* beta-Cu₂BaS₂(100) slab, 7.7 Å film: rSCAN ionization energy 3.85 eV